Relaxed structures from a DFT study of interstitial Na at the C core of the Frank partial of vacancy type in SiC (P63mc)

They can include metastable forms and reference structures, such as a clean host or a free molecule. Learned potentials proposed many of the starting structures, and made any amorphous part.

The defect in the dipole's cell (C360NaSi360, charge +1), relaxed in r2SCAN:
721
Lattice="15.9459 -19.0004 0.0069 16.0182 19.0004 0.1043 0 0 12.3107" pbc="T T T"
Si 19.473 -8.423 0.046
C 14.204 -6.492 0.032
C 10.722 -3.725 0.028
Si 5.334 3.062 0.026
C 5.345 4.968 0.043
Si 21.258 -10.863 0.051
C 21.253 -8.98 0.052
C 19.485 -6.538 0.062
Si 15.99 -5.929 0.052
Si 21.241 -5.859 0.067
C 16.04 -4.06 0.082
C 21.259 -3.995 0.083
Si 17.805 -3.436 0.092
Si 12.567 -3.344 0.068
C 17.885 -1.564 0.13
C 12.7 -1.516 0.135
Si 16.148 -0.935 0.132
Si 21.366 -0.913 0.137
C 8.964 2.903 0.098
C 14.294 3.408 0.131
C 19.492 3.42 0.137
Si 10.729 3.761 0.12
Si 21.248 3.985 0.134
Si 16.033 4.055 0.128
C 10.683 5.614 0.097
Si 7.105 5.781 0.07
C 21.274 5.845 0.097
C 16.009 5.928 0.106
Si 12.456 6.379 0.1
Si 17.769 6.566 0.102
C 7.123 7.678 0.064
C 12.468 8.256 0.084
C 17.767 8.459 0.083
Si 10.659 8.688 0.077
Si 15.99 9.076 0.082
Na 7.989 -1.17 0.211
Si 10.995 -0.875 0.153
C 11.016 0.912 0.189
C 16.134 0.929 0.162
Si 9.2 1.076 0.187
Si 14.4 1.549 0.165
Si 19.544 1.55 0.2
C 21.28 0.916 0.286
Si 6.082 0.467 1.282
C 25.262 0.46 1.343
C 7.997 -3.426 1.4
C 16.759 -16.745 1.504
C 13.23 -14.039 1.509
Si 15.027 -13.486 1.527
C 15.042 -11.568 1.547
C 9.732 -11.11 1.514
Si 13.287 -10.828 1.535
C 13.271 -8.936 1.547
C 7.948 -8.41 1.498
Si 11.523 -8.163 1.529
C 11.531 -6.278 1.538
C 6.161 -5.717 1.489
Si 7.99 -5.338 1.482
C 2.61 -2.904 1.464
Si 4.417 -2.294 1.472
Si 24.233 -1.103 1.533
C 4.353 -0.336 1.46
Si 0.745 0.331 1.471
Si 27.184 0.529 1.484
Si 2.631 2.903 1.521
C 18.602 -14.177 1.55
Si 20.379 -13.46 1.586
C 20.391 -11.549 1.591
Si 18.599 -10.975 1.572
C 18.597 -9.082 1.58
C 23.926 -8.737 1.599
Si 16.831 -8.45 1.571
Si 22.12 -8.294 1.595
C 16.85 -6.564 1.589
C 22.122 -6.429 1.603
Si 18.616 -5.932 1.602
Si 13.352 -5.839 1.571
Si 23.87 -5.706 1.596
C 18.655 -4.061 1.625
C 13.408 -3.989 1.605
C 23.849 -3.886 1.591
Si 15.194 -3.419 1.623
Si 20.405 -3.401 1.629
Si 9.841 -3.059 1.572
Si 25.502 -2.975 1.588
C 29.107 -2.935 1.57
C 30.869 -0.306 1.561
C 6.267 2.418 1.558
C 27.362 2.518 1.568
Si 29.182 3.025 1.588
Si 8.013 3.332 1.633
Si 23.876 3.794 1.572
C 8.016 5.236 1.617
C 23.932 5.64 1.584
C 13.367 5.839 1.642
C 18.639 5.928 1.645
Si 25.753 5.993 1.601
Si 9.77 6.107 1.632
Si 15.123 6.534 1.641
Si 20.413 6.499 1.635
C 9.795 7.988 1.618
Si 7.98 8.388 1.604
C 15.122 8.421 1.624
C 20.415 8.381 1.618
Si 23.994 8.7 1.605
Si 13.328 8.942 1.62
Si 18.652 9.064 1.622
C 13.32 10.841 1.602
C 18.637 10.964 1.609
Si 11.511 11.301 1.597
Si 22.198 11.371 1.606
Si 16.852 11.628 1.603
C 11.498 13.215 1.586
C 16.834 13.552 1.588
Si 13.216 14.088 1.581
Si 18.621 14.167 1.591
Si 14.962 16.755 1.566
C 15.283 -1.554 1.664
C 20.5 -1.542 1.669
C 9.941 -1.201 1.728
Si 13.556 -0.918 1.676
Si 18.743 -0.936 1.672
C 13.552 0.924 1.698
C 18.703 0.928 1.727
Si 11.806 1.502 1.727
Si 16.967 1.562 1.699
C 11.668 3.318 1.665
C 16.897 3.438 1.669
C 22.092 3.357 1.677
Si 13.406 3.988 1.663
Si 18.642 4.053 1.672
C 8.747 -0.037 1.939
Si 22.171 1.512 1.864
C 7.249 -0.528 2.443
Si 24.479 1.272 2.827
Si 7.154 -2.511 2.869
C 14.031 -16.692 3.023
Si 15.858 -16.092 3.045
Si 12.38 -13.302 3.05
Si 8.857 -7.887 3.041
C 8.85 -5.991 3.024
Si 5.308 -4.961 3.02
C 5.336 -3.004 2.982
C 1.67 -0.32 3.009
C 28.054 -0.272 3.05
Si 3.488 0.322 3.008
C 15.905 -14.167 3.067
Si 17.7 -13.541 3.089
C 17.713 -11.625 3.105
C 12.384 -11.389 3.07
Si 15.94 -10.965 3.092
Si 21.26 -10.864 3.134
Si 10.64 -10.584 3.056
C 15.938 -9.071 3.104
C 21.254 -8.981 3.132
C 10.607 -8.693 3.062
Si 14.184 -8.37 3.092
Si 19.475 -8.424 3.124
Si 24.801 -8.034 3.138
C 14.205 -6.492 3.108
C 19.486 -6.539 3.139
C 24.804 -6.164 3.134
Si 15.991 -5.929 3.129
Si 21.241 -5.859 3.145
Si 10.678 -5.596 3.078
Si 26.524 -5.266 3.132
C 10.716 -3.728 3.109
Si 12.563 -3.345 3.145
Si 22.997 -3.313 3.129
C 26.496 -3.337 3.126
Si 28.157 -2.334 3.105
C 23.162 -1.418 3.102
Si 29.945 0.356 3.096
C 3.553 2.259 3.055
Si 5.358 2.982 3.095
C 24.696 3.089 3.091
Si 26.541 3.32 3.115
C 5.357 4.921 3.117
C 26.599 5.242 3.137
Si 23.073 6.318 3.135
C 7.123 7.669 3.142
C 23.075 8.191 3.142
C 10.665 10.566 3.138
C 21.301 10.831 3.147
C 15.974 10.979 3.145
Si 14.173 11.552 3.139
Si 19.535 11.576 3.142
C 14.146 13.493 3.124
C 19.527 13.502 3.125
Si 15.922 14.186 3.125
C 15.894 16.115 3.109
Si 17.708 16.754 3.112
C 16.041 -4.06 3.156
C 21.26 -3.995 3.161
Si 17.805 -3.436 3.168
C 17.884 -1.563 3.202
C 12.693 -1.518 3.213
Si 16.146 -0.935 3.202
Si 21.367 -0.913 3.213
C 16.128 0.93 3.229
Si 14.39 1.549 3.229
C 8.973 2.869 3.181
C 14.292 3.408 3.203
C 19.493 3.42 3.214
Si 10.727 3.749 3.198
Si 21.249 3.985 3.212
Si 16.032 4.055 3.203
C 10.683 5.606 3.174
Si 7.107 5.766 3.15
C 21.274 5.845 3.176
C 16.008 5.928 3.183
Si 12.455 6.376 3.177
Si 17.768 6.566 3.181
C 12.467 8.254 3.162
C 17.766 8.458 3.163
Si 10.659 8.686 3.155
Si 21.319 8.939 3.155
Si 15.99 9.075 3.161
Si 10.982 -0.88 3.251
C 11.031 0.909 3.293
Si 19.547 1.55 3.275
C 21.282 0.916 3.363
Si 9.211 1.028 3.395
Si 6.313 0.265 4.333
C 8.006 -3.318 4.447
C 25.26 0.46 4.421
Si 7.978 -5.237 4.529
C 2.627 -2.899 4.54
Si 4.451 -2.299 4.528
C 4.471 -0.347 4.482
C 16.769 -16.747 4.583
C 18.607 -14.186 4.628
C 13.228 -14.039 4.587
Si 15.025 -13.485 4.606
C 15.04 -11.568 4.625
C 9.73 -11.108 4.591
Si 18.603 -10.983 4.65
Si 13.286 -10.827 4.613
C 13.271 -8.935 4.624
Si 16.833 -8.452 4.649
C 7.944 -8.406 4.574
Si 11.523 -8.161 4.606
C 11.534 -6.279 4.614
Si 13.354 -5.84 4.647
C 6.171 -5.681 4.556
Si 9.831 -3.021 4.65
C 29.11 -2.933 4.649
Si 24.233 -1.103 4.611
C 30.881 -0.305 4.643
Si 0.767 0.329 4.551
Si 27.182 0.529 4.563
C 6.331 2.308 4.592
C 27.361 2.518 4.647
Si 2.645 2.893 4.596
Si 23.876 3.794 4.65
Si 14.967 16.756 4.648
Si 20.392 -13.49 4.659
C 20.395 -11.567 4.667
C 18.6 -9.086 4.658
C 23.927 -8.739 4.676
Si 22.122 -8.294 4.673
C 16.851 -6.565 4.665
C 22.123 -6.429 4.682
Si 18.617 -5.932 4.679
Si 23.87 -5.705 4.673
C 18.655 -4.061 4.701
C 13.412 -3.991 4.678
C 23.849 -3.886 4.669
Si 15.197 -3.42 4.697
Si 20.405 -3.401 4.706
Si 25.502 -2.974 4.667
C 15.295 -1.556 4.735
C 20.5 -1.542 4.744
Si 13.572 -0.919 4.745
Si 18.744 -0.936 4.746
Si 29.18 3.026 4.668
Si 8.032 3.314 4.706
C 11.678 3.319 4.74
C 16.897 3.438 4.744
Si 13.411 3.99 4.738
Si 18.642 4.053 4.748
C 8.023 5.223 4.694
C 23.931 5.64 4.662
C 13.37 5.841 4.719
C 18.639 5.928 4.722
Si 25.752 5.994 4.679
Si 9.774 6.102 4.709
Si 15.125 6.536 4.719
Si 20.413 6.501 4.713
C 9.796 7.984 4.695
Si 7.981 8.384 4.681
C 15.123 8.422 4.702
C 20.415 8.384 4.696
Si 23.993 8.705 4.682
Si 13.329 8.942 4.698
Si 18.654 9.072 4.698
C 13.32 10.842 4.681
C 18.642 10.973 4.684
Si 11.512 11.301 4.675
Si 22.205 11.402 4.679
Si 16.857 11.632 4.68
C 11.499 13.215 4.664
C 16.843 13.556 4.664
Si 13.217 14.089 4.66
Si 18.637 14.174 4.664
C 9.97 -1.191 4.82
C 13.578 0.924 4.772
C 18.704 0.927 4.799
Si 11.839 1.505 4.805
Si 16.969 1.562 4.768
C 22.091 3.357 4.755
Si 22.17 1.512 4.943
C 8.773 -0.086 5.043
C 7.306 -0.572 5.652
Si 24.478 1.272 5.906
Si 7.197 -2.517 5.96
C 14.034 -16.69 6.1
Si 15.863 -16.092 6.12
C 15.906 -14.168 6.143
Si 12.379 -13.301 6.127
C 12.383 -11.388 6.147
Si 10.638 -10.581 6.133
C 10.606 -8.689 6.138
Si 8.855 -7.87 6.106
C 8.847 -5.97 6.075
Si 10.678 -5.588 6.147
Si 5.32 -4.949 6.093
C 5.358 -3 6.062
C 1.726 -0.319 6.077
C 28.057 -0.27 6.127
Si 3.579 0.316 6.071
C 3.585 2.246 6.127
Si 17.703 -13.545 6.163
C 17.713 -11.628 6.181
Si 15.941 -10.966 6.169
Si 21.262 -10.868 6.206
C 15.94 -9.072 6.181
C 21.255 -8.983 6.207
Si 14.185 -8.37 6.168
Si 19.476 -8.425 6.201
Si 24.801 -8.034 6.215
C 14.207 -6.493 6.184
C 19.486 -6.539 6.217
C 24.804 -6.164 6.212
Si 15.992 -5.93 6.205
Si 21.241 -5.859 6.222
Si 26.524 -5.265 6.209
C 16.043 -4.061 6.232
C 21.259 -3.995 6.239
C 10.732 -3.725 6.176
Si 17.807 -3.436 6.244
Si 12.573 -3.345 6.218
Si 22.996 -3.313 6.207
C 26.497 -3.336 6.204
Si 28.158 -2.332 6.182
C 23.161 -1.417 6.18
Si 29.952 0.357 6.172
Si 5.401 2.916 6.157
C 24.695 3.089 6.169
Si 26.54 3.32 6.193
C 5.378 4.882 6.182
C 26.599 5.242 6.215
Si 7.112 5.759 6.222
Si 23.072 6.318 6.211
C 7.124 7.665 6.217
C 23.074 8.191 6.217
C 12.468 8.254 6.24
C 17.768 8.462 6.239
Si 10.66 8.685 6.231
Si 21.321 8.947 6.229
Si 15.991 9.078 6.237
C 10.665 10.566 6.215
C 21.306 10.841 6.22
C 15.976 10.982 6.222
Si 14.176 11.554 6.216
Si 19.54 11.584 6.218
C 14.151 13.496 6.201
C 19.536 13.508 6.203
Si 15.931 14.19 6.201
C 15.908 16.12 6.187
Si 17.732 16.756 6.187
C 17.89 -1.565 6.278
C 12.735 -1.522 6.284
Si 11.038 -0.874 6.313
Si 16.155 -0.936 6.276
Si 21.365 -0.913 6.291
C 16.147 0.928 6.302
Si 14.418 1.55 6.298
C 8.989 2.857 6.262
C 14.298 3.41 6.279
C 19.491 3.419 6.292
Si 10.738 3.747 6.274
Si 21.247 3.984 6.289
Si 16.036 4.057 6.28
C 10.687 5.605 6.252
C 21.274 5.845 6.253
C 16.011 5.93 6.26
Si 12.458 6.376 6.255
Si 17.77 6.569 6.258
C 11.076 0.917 6.364
C 21.278 0.915 6.441
Si 19.543 1.549 6.353
Si 9.256 1.01 6.469
C 8.033 -3.358 7.528
Si 6.414 0.245 7.502
C 25.26 0.46 7.498
C 7.947 -8.406 7.643
C 6.178 -5.68 7.636
Si 7.992 -5.25 7.591
C 2.644 -2.894 7.621
Si 4.478 -2.297 7.605
C 4.536 -0.349 7.589
Si 0.792 0.331 7.618
Si 27.183 0.53 7.639
C 16.779 -16.746 7.654
C 18.612 -14.189 7.698
C 13.229 -14.038 7.664
Si 15.026 -13.485 7.681
Si 20.398 -13.495 7.72
C 15.041 -11.568 7.702
C 20.397 -11.57 7.734
C 9.73 -11.108 7.668
Si 18.605 -10.984 7.723
Si 13.287 -10.827 7.69
C 18.6 -9.087 7.735
C 13.272 -8.936 7.701
Si 16.833 -8.453 7.726
Si 22.121 -8.294 7.749
Si 11.525 -8.162 7.68
C 16.85 -6.565 7.744
C 11.537 -6.28 7.686
Si 13.356 -5.841 7.722
C 23.848 -3.886 7.747
Si 9.855 -3.027 7.712
Si 25.502 -2.974 7.744
C 29.113 -2.931 7.725
Si 24.232 -1.103 7.688
C 30.894 -0.303 7.713
C 6.361 2.301 7.705
C 27.362 2.519 7.723
Si 2.658 2.889 7.666
Si 29.181 3.027 7.743
Si 23.875 3.794 7.727
C 23.931 5.64 7.739
C 11.5 13.216 7.741
C 16.849 13.559 7.742
Si 13.219 14.09 7.736
Si 18.645 14.179 7.739
Si 14.973 16.759 7.721
C 23.927 -8.739 7.753
C 22.122 -6.429 7.759
Si 18.616 -5.932 7.757
Si 23.87 -5.705 7.751
C 18.654 -4.061 7.78
C 13.417 -3.993 7.756
Si 15.202 -3.421 7.775
Si 20.404 -3.401 7.785
C 15.313 -1.559 7.813
C 20.5 -1.542 7.823
Si 13.596 -0.92 7.819
Si 18.743 -0.937 7.826
C 13.622 0.923 7.839
Si 8.044 3.326 7.779
C 11.69 3.327 7.819
C 16.896 3.437 7.824
C 22.09 3.356 7.833
Si 13.42 3.995 7.816
Si 18.642 4.052 7.826
C 8.025 5.231 7.768
C 13.374 5.845 7.797
C 18.64 5.928 7.8
Si 25.752 5.994 7.755
Si 9.776 6.105 7.784
Si 15.127 6.538 7.796
Si 20.413 6.501 7.789
C 9.797 7.987 7.772
Si 7.982 8.385 7.755
C 15.124 8.424 7.779
C 20.416 8.385 7.77
Si 23.993 8.705 7.755
Si 13.33 8.943 7.775
Si 18.655 9.074 7.774
C 13.321 10.843 7.757
C 18.645 10.976 7.76
Si 11.513 11.302 7.752
Si 22.208 11.404 7.755
Si 16.86 11.635 7.757
C 10.057 -1.198 7.869
C 18.703 0.927 7.881
Si 11.9 1.516 7.857
Si 16.968 1.56 7.851
Si 22.168 1.512 8.02
C 8.892 -0.11 8.085
C 7.542 -0.646 8.777
Si 7.239 -2.552 9.037
Si 24.478 1.272 8.983
C 8.865 -6.005 9.134
C 14.035 -16.69 9.174
Si 15.865 -16.091 9.192
C 15.908 -14.167 9.217
Si 17.706 -13.544 9.236
Si 12.38 -13.302 9.204
C 12.385 -11.39 9.224
Si 15.942 -10.966 9.245
Si 10.641 -10.585 9.21
C 10.611 -8.697 9.214
Si 14.184 -8.37 9.246
Si 8.863 -7.893 9.175
Si 10.688 -5.597 9.22
Si 5.325 -4.946 9.166
C 5.383 -2.985 9.152
C 1.728 -0.315 9.152
C 28.058 -0.27 9.201
Si 3.585 0.328 9.158
Si 29.954 0.358 9.242
C 3.582 2.257 9.203
Si 5.386 2.955 9.239
C 24.695 3.089 9.246
C 17.715 -11.626 9.256
Si 21.261 -10.865 9.278
C 15.939 -9.071 9.259
C 21.254 -8.982 9.283
Si 19.475 -8.424 9.278
Si 24.801 -8.034 9.292
C 14.205 -6.492 9.264
C 19.485 -6.539 9.295
C 24.804 -6.164 9.289
Si 15.991 -5.93 9.285
Si 21.24 -5.859 9.3
Si 26.524 -5.265 9.286
C 16.041 -4.06 9.314
C 21.258 -3.995 9.316
C 10.735 -3.733 9.254
Si 17.806 -3.436 9.324
Si 12.58 -3.348 9.296
Si 22.996 -3.313 9.284
C 26.497 -3.336 9.28
Si 28.159 -2.332 9.258
C 23.16 -1.417 9.258
C 8.998 2.901 9.338
Si 26.541 3.32 9.27
C 5.37 4.91 9.251
C 26.599 5.242 9.292
C 10.692 5.617 9.33
Si 7.108 5.771 9.294
C 21.274 5.845 9.33
C 16.01 5.929 9.339
Si 23.073 6.318 9.288
Si 12.461 6.381 9.333
Si 17.77 6.567 9.334
C 7.124 7.672 9.292
C 23.076 8.193 9.294
C 12.469 8.257 9.317
C 17.767 8.459 9.314
Si 10.66 8.688 9.309
Si 21.321 8.941 9.304
Si 15.991 9.078 9.314
C 10.665 10.567 9.292
C 21.306 10.835 9.294
C 15.976 10.982 9.297
Si 14.175 11.554 9.293
Si 19.541 11.582 9.295
C 14.151 13.496 9.277
C 19.54 13.51 9.283
Si 15.929 14.192 9.275
C 15.909 16.122 9.262
Si 17.733 16.761 9.26
C 17.888 -1.565 9.361
C 12.761 -1.528 9.361
Si 11.075 -0.873 9.374
Si 16.152 -0.937 9.362
Si 21.364 -0.913 9.37
C 11.172 0.921 9.402
C 16.14 0.928 9.392
Si 9.394 1.108 9.436
Si 14.409 1.548 9.39
Si 19.543 1.549 9.433
C 14.295 3.408 9.363
C 19.491 3.419 9.37
Si 10.749 3.767 9.353
Si 21.248 3.984 9.367
Si 16.034 4.055 9.36
C 21.278 0.915 9.519
C 7.51 -0.328 10.307
C 8.052 -3.447 10.589
C 25.261 0.46 10.575
C 16.77 -16.745 10.729
C 13.23 -14.039 10.741
C 9.732 -11.11 10.746
C 7.952 -8.409 10.724
C 6.176 -5.706 10.714
Si 8.019 -5.349 10.653
C 2.638 -2.89 10.697
Si 4.469 -2.273 10.677
C 4.437 -0.311 10.733
Si 0.767 0.332 10.686
Si 27.184 0.53 10.715
Si 2.646 2.899 10.742
C 18.609 -14.181 10.775
Si 15.028 -13.486 10.758
Si 20.39 -13.474 10.795
C 15.042 -11.568 10.779
C 20.395 -11.557 10.811
Si 18.602 -10.979 10.8
Si 13.288 -10.828 10.767
C 18.598 -9.084 10.812
C 13.272 -8.936 10.779
C 23.926 -8.737 10.83
Si 16.831 -8.451 10.804
Si 22.12 -8.294 10.826
Si 11.524 -8.164 10.76
C 16.849 -6.564 10.823
C 22.122 -6.429 10.836
C 11.533 -6.281 10.769
Si 18.616 -5.932 10.835
Si 13.353 -5.841 10.804
Si 23.87 -5.706 10.828
C 13.412 -3.991 10.841
C 23.849 -3.886 10.824
Si 9.866 -3.036 10.783
Si 25.502 -2.974 10.821
C 29.11 -2.933 10.802
Si 24.232 -1.103 10.766
C 30.882 -0.304 10.785
C 6.266 2.472 10.828
C 27.363 2.518 10.8
Si 29.182 3.026 10.819
Si 23.876 3.794 10.804
C 8.018 5.25 10.845
C 23.931 5.64 10.817
Si 25.753 5.993 10.833
C 9.796 7.991 10.85
Si 7.98 8.389 10.834
C 20.416 8.382 10.847
Si 23.995 8.7 10.834
Si 18.652 9.066 10.848
C 13.321 10.843 10.835
C 18.639 10.965 10.831
Si 11.512 11.302 10.829
Si 22.204 11.374 10.832
Si 16.856 11.631 10.833
C 11.499 13.216 10.818
C 16.842 13.558 10.817
Si 13.218 14.089 10.813
Si 18.633 14.178 10.809
Si 14.968 16.757 10.796
C 18.654 -4.06 10.859
Si 15.198 -3.42 10.857
Si 20.404 -3.401 10.863
C 15.301 -1.557 10.902
C 20.499 -1.542 10.903
C 10.026 -1.191 10.902
Si 13.58 -0.92 10.911
Si 18.742 -0.937 10.906
C 8.875 0.026 10.873
C 13.592 0.922 10.943
Si 16.966 1.561 10.934
C 11.679 3.324 10.906
Si 8.015 3.355 10.859
C 16.896 3.437 10.903
C 22.091 3.357 10.91
Si 13.415 3.992 10.899
Si 18.642 4.052 10.905
C 13.371 5.842 10.876
C 18.639 5.928 10.877
Si 9.772 6.112 10.862
Si 15.126 6.536 10.874
Si 20.413 6.499 10.866
C 15.123 8.423 10.856
Si 13.33 8.944 10.853
C 18.702 0.927 10.962
Si 11.861 1.511 10.959
Si 6.147 0.535 11.106
Si 22.17 1.512 11.097
Si 7.066 -3.254 12.103
Si 24.479 1.271 12.06
C 8.852 -6.001 12.245
C 5.274 -3.062 12.231
C 1.654 -0.318 12.236
Si 3.454 0.327 12.245
C 14.033 -16.691 12.252
Si 15.861 -16.092 12.271
C 15.908 -14.167 12.296
Si 17.704 -13.54 12.316
Si 12.381 -13.303 12.282
C 17.715 -11.623 12.335
C 12.386 -11.39 12.302
Si 15.941 -10.965 12.324
Si 10.641 -10.586 12.289
C 15.938 -9.071 12.337
C 10.61 -8.697 12.294
Si 14.184 -8.37 12.325
Si 8.861 -7.895 12.267
Si 10.68 -5.598 12.305
Si 5.256 -5.071 12.258
Si 28.157 -2.334 12.335
C 23.162 -1.417 12.336
C 28.056 -0.271 12.279
Si 29.948 0.357 12.321
C 3.548 2.273 12.292
C 24.696 3.089 12.323
Si 26.541 3.319 12.347
C 15.897 16.116 12.339
Si 17.711 16.756 12.337
Si 24.8 -8.034 12.37
C 24.803 -6.164 12.366
Si 26.524 -5.266 12.364
Si 22.997 -3.313 12.362
C 26.496 -3.337 12.358
C 26.6 5.241 12.37
Si 23.073 6.317 12.367
C 23.076 8.192 12.373
Si 21.318 8.934 12.384
C 10.665 10.567 12.371
C 21.299 10.827 12.374
C 15.975 10.98 12.375
Si 14.174 11.552 12.371
Si 19.519 11.55 12.373
C 14.147 13.493 12.355
C 19.489 13.47 12.359
Si 15.924 14.187 12.354
